When Li₂Si₃Th₂ (Cmcm, no. 63) is calculated with time-dependent r²SCAN, the energy of the dominant peak in the electron energy-loss spectrum from time-dependent DFT is 15.6 eV.
When CaFeO3 (Pnma) is calculated with a learned potential, at 300 K with vibrations, on a structure that the potential relaxed and DFT didn't, the finite-temperature volume V at 300 K (MLIP, vibrations included) is 10.70 Å³/atom.
We ran a fit to the RPA's screening (on r²SCAN's bands) on YNb3O6 (R32) and found that its screening parameter μ is 1.40 Å⁻¹.
When BiS₃Sc (R3m, no. 160) is calculated with HSE06, the calculated energy band gap is 2.2 eV.